Simulation summary

Q: What does TASK on r²SCAN+rVV10 geometries give for an MFM capacitor at V = 0 (film: Pca21 ZrO₂ (111), both electrodes: WN (0001) with W termination) (6 cation layers thick, NiAs-type WN strained to match the film, abrupt interfaces, single domain, polarization referenced to cubic fluorite) (remark: the same calculation in HSE06 missed its lab check)?
A: The n-type SBH (polarization away from the interface) is 1.51 eV, the electron barrier height for polarization directed toward the interface is 2.17 eV, the hole SBH at the interface on the tail side of the polarization vector is 3.57 eV and the hole Schottky barrier height with polarization pointing toward the interface is 2.91 eV.

Task: estimate the HSE06-D3(BJ)//r²SCAN+rVV10 result for the etch step (*NH)2(*O)Si(OH) + H2O(g) → (*NH)(*O)Si(OH)2 + *NH2 (H2O breaking the Si-N back bond) on amorphous Si₂N₂O with 1.7 × 10¹⁴ NH₂/cm², 3.4 × 10¹⁴ OH/cm² and 3.4 × 10¹⁴ NH/cm² (Si site with initial bond lengths Si-O 1.62, 1.66 Å and Si-N 1.70, 1.73 Å, breaking the 1.73 Å bond, 1.18 nm² cell) (remark: not checked against measurements; one patch of a glass that a learned potential made; one site of one small amorphous model; the surface is metastable, as it has a lower form).
Answer: E_ads = E(surface + reactant) − E(surface) − E(reactant) -0.71 eV and reaction energy ΔE at the best site identified (product minus isolated reactants) -0.89 eV

Task: estimate the r²SCAN ΔSCF on r²SCAN+rVV10 geometries result for an O atom (in ClMoO2; bonded to Mo; accepting an H bond from O; one of 2 alike) of the adsorbed product of the step O-H* + MoO2Cl2 → O-MoO2Cl* + HCl on silicon (111) surface with one OH bonded to every outermost atom (0.87 nm⁻² coverage) (remark: its lab check passed, but had no case like this; an idealized termination; the product may have lower forms; less sure, as electrons probably drifted into a level that the hole pulls down).
Answer: BE(O 1s) relative to E_vac of the surface prior to adsorption (single-line experimental calibration) 535.39 eV

Task: estimate the HSE06 ΔSCF on r²SCAN+rVV10 geometries result for a C atom (in a molecule with no bond to the surface; bonded to 3 H and Hf) of intact adsorbed Hf(MeCp)2Me(OMe) on α-cristobalite SiO₂(101) surface with 4.9 single silanol groups per nm² (0.61 nm⁻² coverage) (remark: its lab check passed, but had no case like this).
Answer: BE(C 1s) relative to E_vac of the surface prior to adsorption (single-line experimental calibration) 288.52 eV

Task: estimate the r²SCAN+rVV10 result for one NH3 molecule in hydrogenated a-SiCN containing 21 atom % H (Si₄₆N₃₂C₂₆H₂₈ supercell) (most favorable site in one cell, center to nearest glass atom 2.33 Å before insertion, shortest contact after insertion 2.18 Å for N–H) (remark: not checked against measurements; the glass is a bond-switching model; for the intact gas, which may also react with the glass).
Answer: insertion energy (from the gas phase, negative when bound) -0.73 eV and zero-point energy correction to the solution energy 0.05 eV

Q: What does rev-vdW-DF2 give for BH₃ on O-precovered Mo(110) (8.0 O/nm²) (cell cross-section 1.12 nm^2) (remark: the layer rearranges into a higher form than its reference, and a lower one may exist)?
A: The shortest interfacial B–Mo bond, adsorbate B to surface Mo is 2.26 Å, the shortest interfacial H–Mo bond, adsorbate H to surface Mo is 1.99 Å and the longest intra-adsorbate B-H bond length is 1.27 Å.

Q: What does DFT-HSE06 give for an O vacancy with added N near the interface of amorphous SiO2 on amorphous InGaZnO4 (3.3 Å into the amorphous InGaZnO4 from interface 1) (remark: one site in one model)?
A: The net spin magnetic moment in charge state -1 is 0.00 μB, the nearest-neighbor distance of the N atom, to Ga, charge state -1 is 1.87 Å and the intrinsic atomic orbital (IAO) partial charge of N in charge state -1 is -1.30 e.

Task: estimate the r²SCAN+rVV10 result for wurtzite Al₀.₇₅Sc₀.₂₅N alloyed with Be at 8.33% of the metal sites and O at 8.33% of the non-metal sites (no applied stress, one SQS realization with cell contents Al₃₂Sc₁₂Be₄N₄₄O₄, uniformly poled (one domain)) (remark: not checked against measurements).
Answer: C11 298 GPa, C12 131 GPa, C13 117 GPa, C33 232 GPa and C44 101 GPa

Q: What does HSE06-D3(BJ)//r²SCAN+rVV10 give for the reaction O-H* + HfCp2Cl2 → O-Hf(C5H5)Cl2* + CpH (HfCp2Cl2 = dichlorobis(cyclopentadienyl)hafnium) at a full inhibitor layer of bis(dimethylamino)dimethylsilane (bound by SiMe2(NMe2)2 + H* → SiC4H12N* + C2H7N; 1.7 per nm²), less one molecule per cell, on amorphous HfO2 with 6.7 OH per nm² (1.19 nm² cell) (remark: not checked against measurements; from a constrained structure, not a true saddle; one patch of a glass that a learned potential made)?
A: The E_TS − E(separated reactants) is 0.77 eV, the E_TS − E_IS, with the adsorbed state as initial state (IS) is 2.38 eV and the shift of the transition-state energy by the inhibitor, inhibited less uninhibited surface, each at its best site is 1.60 eV.

Q: What does LAK on r²SCAN geometries give for an O atom (bonded to 1 In and 2 Ga at 1.84 to 2.26 Å) in low-density a-InGaZnO₄ (ρ = 5.53 g/cm³) (quenched sample no. 1, free of defects) (remark: such values missed their lab check; a learned potential made the glass)?
A: The ¹⁷O quadrupole coupling constant (C_Q) is 4.68 MHz.

Task: estimate the LAK on r²SCAN geometries result for a Ga atom (bonded to 4 O at 1.81 to 1.89 Å) in amorphous Ga-Zn oxide (Ga:Zn = 5:1) (defect-free, quenched sample 2) (remark: such values missed their lab check; a learned potential made the glass).
Answer: C_Q (e²qQ/h) of ⁷¹Ga 30.4 MHz

Q: What does transition-state theory on rev-vdW-DF2//r²SCAN+rVV10 give for the reaction NH2* + PhCOOH → C7H5O2* + NH3 (PhCOOH = benzoic acid) on amorphous Si3N4 with 4.3 NH2 and 4.3 NH per nm² (1.16 nm² cell, gas at 10 Pa) (remark: this method missed its lab check on sticking probabilities; its edge-sharing tetrahedra may be unusually reactive; one patch of a glass that a learned potential made; the slab has a lower form)?
A: The log10 of net reaction events per site per second at 150 °C, disregarding competing reactions is 0.2, the log10 of net reaction events per site per second at 250 °C, disregarding competing reactions is -0.1, the log10 of net reaction events per site per second at 350 °C, disregarding competing reactions is -0.3 and the log10 of net reaction events per site per second at 450 °C, disregarding competing reactions is -0.5.

Q: What does RPBE-D3(0) on r²SCAN+rVV10 geometries give for a single boron atom on a perfect, unsupported hexagonal SiO₂ double layer (remark: r2SCAN+rVV10 missed the one such barrier measured; partly strain, at r2SCAN+rVV10's lattice constant)?
A: The energy barrier from its landing spot through the sheet to the opposite side is 0.21 eV, the transition-state energy for permeation relative to the free atom is 0.07 eV and the barrier to pass through the sheet from its deepest site is 0.46 eV.

Task: estimate the rev-vdW-DF2 result for CH₂C(CH)O/Ir(111) (remark: this method missed its lab check).
Answer: ΔE_f (vs. CH₄(g), H₂O(g), H₂(g)) 3.21 eV

Q: What does r²SCAN on r²SCAN+rVV10 geometries give for the reaction Si-H + H2 → Si-H + H2 of one molecule with one Si-H bond in amorphous hydrogenated silicon carbide (a-SiC:H) containing 42 at.% hydrogen (Si₄₀C₄₄H₆₀ model) (one site selected for low final-state energy, d(Si–H) = 1.5 Å, attacked Si with 1 H and 3 C neighbors, leaving H with 1 Si) (remark: not checked against measurements; the glass is a bond-switching model)?
A: The insertion energy of the intact molecule from the gas phase to a site beside the bond in the empty glass is 0.01 eV.

Task: estimate the DFT-r2SCAN result for cleavage through a sheet of interstitial O in the (111) plane of Cu in Fm-3m (4.52 O per nm² or 1 per 4 primitive cells of the plane, neutral cell, cut between atomic planes 2.06 Å apart) (remark: not checked against measurements).
Answer: change in work of separation per O solute atom vs. the undoped crystal, without surface relaxation -1.39 eV, ideal cleavage strength (rigid separation) 15.6 GPa and relative change in peak traction with respect to the pure crystal -29.8 %

Q: What does DFT-HSE06 give for a N atom occupying an O lattice site next to a F interstitial defect (N_{O}–Fᵢ) in cubic In₂O₃ (charge -1, spin 1/2, about C1 symmetry, nucleus: In with 5 O at 2.14 to 2.29 Å and 1 N at 2.18 Å, 2.18 Å from the atom with the most spin) (remark: a lower, rearranged state exists; the sign means little, as η is near 1)?
A: The ¹¹⁵In nuclear quadrupole coupling constant is 87.7 MHz and the asymmetry parameter of the electric-field-gradient (EFG) tensor is 0.99.

Q: What does HSE06 on r²SCAN geometries give for a Zn atom (bonded to 5 O; to 4 O without the defect; 3.06 Å from the defect) at interstitial H (charge -1; as H on metal; nearest metals Ga at 1.6 Å, In at 1.9 Å, Ga at 2.7 Å, Zn at 3.1 Å and Ga at 3.2 Å) in amorphous In-Ga-Zn oxide (In:Ga:Zn = 2:2:1) (remark: such values missed their lab check; a learned potential made the glass; usually not the lowest form at this charge)?
A: The C_Q(⁶⁷Zn) is 23.0 MHz.

Q: What does RPBE//rev-vdW-DF2 give for the reaction CH3CH2CHC* → CH3CHCHC* + H* on N/Ti-terminated TiN(100) (remark: not checked against measurements)?
A: The energy of reaction with all species adsorbed separately is 1.13 eV.

Task: estimate the HSE06 ΔSCF result for the mean line of the regular O atoms inside the amorphous Al2O3 in a stack of amorphous HfO₂ on an amorphous Al₂O₃ substrate (remark: one small model of the interface; the band offset between the layers probably has the wrong sign).
Answer: O 1s BE vs. amorphous HfO₂ VBM (calibrated to one measured line) 528.24 eV

Task: estimate the binary-encounter-Bethe (BEB) theory on Hartree-Fock orbitals with an ωB97M-V threshold result for gaseous GaMe2(tBu) (name: (tert-butyl)dimethylgallium) (remark: not checked against measurements).
Answer: peak total electron-impact ionisation cross-section 19.9 Å² and electron kinetic energy at the ionisation cross-section peak (E_peak) 74 eV

Q: What does ωB97M-V//ωB97X-D3(BJ) give for the reaction MoF₂Cl(g) + e⁻ → MoF₂⁺(g) + Cl(g) + 2e⁻ (remark: not checked against measurements)?
A: The thermodynamic threshold (T = 0 K) is 12.84 eV.

Task: estimate the PBEsol on r²SCAN+rVV10 geometries result for a free-standing (110) film of 6 cation layers cut from tetragonal (P42/nmc) Hf0.5Zr0.5O2 (indexed on a 3.6 × 3.6 × 5.2 Å cell, Hf and Zr in alternate planes, with 2 HF taken up on each face per 26 Å² cell) (remark: not checked against measurements; it may have no barrier to the lower form; sensitive to the arrangement of H; only metastable).
Answer: unsigned vacuum potential jump ΔV_vac between opposite faces 0.00 eV

Q: What does r²SCAN+rVV10 give for adsorbed BH₃ on an unsupported MoS₂ monolayer (intact molecule, surface coverage 0.72 nm^-2)?
A: The closest bonding distance of adsorbate B to surface S is 1.95 Å and the largest B-H bond length change, adsorbed minus free molecule is 0.015 Å.

Q: What does r²SCAN+rVV10 give for the reaction AsH3(g) → AsH2* + H* (dissociative adsorption; AsH2 goes to the Ga atom and H to the Ge atom) at the two atoms of one dimer (bare Ge and bare Ga) on clean Ge(001) 2×1 (periodic surface cell, 2.56 nm²) (remark: the adsorbed state is at another site)?
A: The ZPE(TS) − ZPE(adsorbed state) is -0.11 eV and the zero-point vibrational contribution to ΔE_ads in the pre-reaction state is 0.06 eV.

Q: What does DFT (LDA) give for Sc-doped rutile TiO₂ with 1 Sc replacing Ti and 1 interstitial Li per 8 formula units (stress-free P1̄ cell, most stable ordering found, in the frame of the ideal rutile cell with a ≤ b) (remark: the same calculation in r2SCAN+rVV10 missed its lab check; functionals disagree on whether it's polar; undoped rutile TiO2 comes out much too soft)?
A: The wavenumber of the soft transverse optical phonon polarised along a is 41 1/cm, the soft-mode wavenumber along b is 41 1/cm, the soft-mode wavenumber along c is 41 1/cm, the fractional soft-mode contribution to ε_ion along a is 0.16, the soft-mode fraction of the ionic dielectric constant along b is 0.70 and the soft-mode dielectric strength normalised to the sum over all polar phonons (E ∥ c) is 0.25.

Task: estimate the LAK on r²SCAN geometries result for an O atom (bonded to 1 In and 2 Ga; 3.39 Å from the defect) at an O vacancy (charge +2; the missing O was bonded to 1 In and 2 Ga; nearest metals Ga at 2.0 Å, Ga at 2.1 Å, In at 2.2 Å, Ga at 3.2 Å and In at 3.2 Å) in amorphous In-Ga oxide (In:Ga = 3:1) (remark: such values missed their lab check; a learned potential made the glass).
Answer: ¹⁷O quadrupole coupling constant (C_Q) 5.23 MHz

Task: estimate the scalar-relativistic r²SCAN result for an isolated pair of neutral In and Hf atoms (lowest electronic state found, relative to the separate atoms) (remark: not checked against measurements; lacks spin-orbit coupling, which matters here).
Answer: interaction potential at an internuclear distance of 1.8 Å 9.806 eV, interaction potential at an internuclear distance of 2 Å 3.732 eV, interaction potential at an internuclear distance of 2.2 Å 0.789 eV, interaction potential at an internuclear distance of 2.4 Å -0.633 eV and interaction potential at an internuclear distance of 2.6 Å -1.309 eV

Q: What does DD-PBE0 on HSE06 geometries give for interstitial H next to interstitial O in monoclinic ZrO2 in P21/c (charge 0, spin 1/2, about C1 symmetry, nucleus: Zr with 8 O at 2.06 to 2.36 Å, 4.26 Å from the atom with the most spin) (remark: this charge is never the stable one)?
A: The quadrupolar coupling constant of ⁹¹Zr is -29.3 MHz and the net unpaired spin inside the atomic Voronoi polyhedron is 0.009 electrons.

Task: estimate the ωB97M-V/SMD//B3LYP-D4 result for the first transition state in the aqueous cleavage of the Ge-O bond of Ge(OH)2F-OSiH3 (a cluster model of SiGe's oxide) by HF2⁻ (3 further explicit waters, etchant at 1 mol/L, associative path; at this point: Ge-F forms).
Answer: Ge(central)–O(leaving) Wiberg index 0.74, q_IAO(central Ge) 1.82 e, IAO charge on the leaving O -0.98 e and WBI of the forming Ge–F bond 0.08

Task: estimate the ωB97X-D3(BJ) result for gaseous AlF2(NH2)⁻ (doublet, anion of: amidodifluoroaluminium).
Answer: zero-point energy E_ZP 0.792 eV, lowest harmonic vibrational wavenumber 88 1/cm and ω_max (harmonic) 3628 1/cm

Task: estimate the ωB97M-V//ωB97X-D3(BJ) result for gaseous Rh(MeCp)(CO) (name: carbonyl(methylcyclopentadienyl)rhodium).
Answer: Rh 4d AO contribution to the excess-electron MO (optimized anion) 44 %, C 2p AO contribution to the excess-electron MO (optimized anion) 29 %, Rh 5s AO contribution to the excess-electron MO (optimized anion) 18 % and RMS radius of the excess-electron orbital in the relaxed anion 1.9 Å